Computed values

Sr$_2$CuO$_2$ClI (space group I4mm), (100) slab, film thickness 4.0 Å
functional: HSE
remark: doubtful: it includes the strain energy of another functional's geometry
γ$_{surf}$: 0.59 J/m^2

SrRhNiGa2 (space group I-4m2), (100) surface, 6.2 Å film
functional: r²SCAN
work function φ: 3.56 eV

BaPd$_4$Ge$_4$ (space group I4/m), (001) slab, film thickness 4.8 Å
functional: GGA-PBEsol
work function φ: 4.68 eV

CaLaRh$_4$In$_2$ (space group P$\bar{6}$m2)
functional: GGA-PBEsol
bulk modulus B$_0$: 80 GPa

Ag$_2$CuSnTe$_4$ (space group I$\bar{4}$2m), (100) slab, film thickness 9.2 Å
functional: LDA
near-Fermi-level density of states (DOS, window half-width ≈ 0.2 eV): 0.477 states/eV per atom

Sc6SbSe5 (space group C2/m)
functional: r²SCAN
near-Fermi-level density of states (DOS, window half-width ≈ 0.4 eV): 0.573 states/eV per atom

Mn$_2$Fe$_2$Ni$_3$ (space group I4mm), Cu-on-Ni substitution (next to 4 Mn and 8 Ni), with 16.7% copper
functional: GGA-PBEsol
remark: doubtful
near-Fermi-level density of states (DOS, window half-width ≈ 0.4 eV): 1.187 states/eV per atom
spin polarization near the Fermi level: 10.01 %
total spin magnetic moment of the cell: 9.961 μB
maximum atom-resolved spin moment: 2.474 μB

CsScS$_2$ (space group R3m), (11$\bar{2}$0) slab, film thickness 17.2 Å
functional: GGA-PBEsol
ionization potential: 3.86 eV

Sc3S2 (space group R-3c)
functional: SevenNet-0 (machine-learned potential)
remark: without LO-TO splitting
highest phonon wavenumber at q = 0 (without LO–TO splitting): 299 cm-1

MgPd$_2$Cu (space group C2/m), Li-on-Cu substitution, 1/8 substitution
functional: GGA-PBEsol
volume change per atom: -0.055 %

HfTeSe4, Cl substituting for Se (next to 2 Hf and 1 Te) in a sheet, 1 in 24
functional: HSE
work function φ: 4.66 eV

SrPd2Sb (space group Pnma), (100) surface, 11.6 Å film
functional: r²SCAN
work function φ: 4.15 eV

MgPbTeSe (space group P$\bar{1}$)
functional: r²SCAN
m$_e$*: 0.27 m0

MoRh$_2$ (space group Cmcm), neutral Mo vacancy, 36-atom cell, Rh-rich growth conditions
functional: HSE
remark: doubtful: it includes the strain energy of another functional's geometry
E$_{form}$: 3.07 eV

MgMnCu$_2$S$_4$ (space group I$\bar{4}$2m)
functional: GGA-PBEsol
polycrystalline shear wave velocity: 2.017 km s⁻¹
Debye characteristic temperature from elastic data: 257.8 K

RbKAuAs (space group Ama2), (110) slab, film thickness 12.1 Å
functional: GGA-PBEsol
mean nearest-neighbour distance: 2.892 Å
geometric slab thickness excluding atomic radii: 12.92 Å
closest atom–atom distance: 2.421 Å

La$_2$NiAgZn (space group P2$_1$/m), Li-on-Ag substitution, with 25% lithium
functional: rVV10
near-Fermi-level density of states (DOS, window half-width ≈ 0.4 eV): 0.817 states/eV per atom

LiNi2P2 (space group I4/mmm), Al substituting for Li, 1 in 5
functional: r2SCAN+SOC
substitutional energy: 1.77 eV

IrPdGe$_2$ (space group Pmn2$_1$), (100) slab, film thickness 7.3 Å
functional: HISS+SOC
near-Fermi-level density of states (DOS, window half-width ≈ 0.2 eV): 0.340 states/eV per atom

La$_3$Au$_2$Ag$_3$ (space group P$\bar{6}$2m)
functional: AM05
near-Fermi-level density of states (DOS, window half-width ≈ 0.4 eV): 0.761 states/eV per atom

TaNbMo$_2$P$_4$ (space group P3m1), neutral P vacancy (site 7 of 8), 48-atom supercell, referenced to the pure elements
functional: r²SCAN
remark: doubtful: it includes the strain energy of another functional's geometry
E$_{form}$: 3.84 eV

V5S8 (space group C2/m), Mo substituting for V (site 2 of 3), 1 in 10
functional: r2SCAN+D3(BJ)
remark: doubtful: the cells may be in different spin or electronic states, so their differences needn't come from the stated change
total spin magnetic moment of the cell: 13 μB

CdSnSiO5 (space group C2/c), In substituting for Si, 1 in 4
functional: HLE17
calculated maximum bandgap in the neighbourhood of the Fermi energy: 2.078 eV
calculated gap between the highest occupied and lowest unoccupied levels: 0.348 eV

famatinite (Cu$_3$SbS$_4$), Te-on-Cu substitution (site 1 of 2), 1/12 substitution
functional: r2SCAN+rVV10
near-Fermi-level density of states (DOS, window half-width ≈ 0.4 eV): 0.318 states/eV per atom

ZrGeO$_4$ (zirconium germanate) (space group I4$_1$/a)
functional: LDA
remark: doubtful: it includes the strain energy of another functional's geometry
ΔH$_f$: -2.94 eV per atom

Ca$_3$Ni$_4$In$_4$ (space group I$\bar{4}$3m)
functional: GGA-PBEsol
Voigt-Reuss-Hill Poisson ratio ν$_{VRH}$: 0.344
v$_L$ (polycrystal): 4.303 km s⁻¹
polycrystalline shear wave velocity: 2.098 km s⁻¹
Debye characteristic temperature from elastic data: 255.7 K

ZrTiTa$_2$Si$_8$ (space group Pmm2)
functional: r²SCAN
unit cell dimension a: 3.570 Å
b lattice parameter: 3.596 Å
c-axis lattice parameter: 14.13 Å

ZrTiPt$_2$Si$_2$ (space group Pmc2$_1$), Cu-on-Pt substitution (next to 2 Pt, 4 Si, 4 Ti and 2 Zr), 1/8 substitution
functional: HSE
substitutional energy: 1.96 eV

SrBiO$_3$, film, in (11$\bar{2}$0) orientation,, film thickness ~12 Å, plane indexed on the ordered lattice, S replacing the outermost O atoms
functional: r²SCAN
calculated min. direct gap: 1.521 eV

Zr$_5$Ga$_3$ (space group I4/mcm), (101) slab, film thickness 7.2 Å
functional: r²SCAN
calculated E$_g$: 0.00 eV
experimental value: bulk Zr5Ga3 (D8_8 (Mn5Si3 type), P63/mcm): band gap = 0 eV (a metal, no gap)

BaAu$_2$SiSe$_4$ (space group I222), Sn-on-Si substitution, 1/4 substitution
functional: PET-OMAD-S (machine-learned potential)
substitutional energy: 0.39 eV

BaCaPt (space group P4/nmm), (100) slab, film thickness 7.1 Å
functional: HSE03
calculated E$_g$: 0.00 eV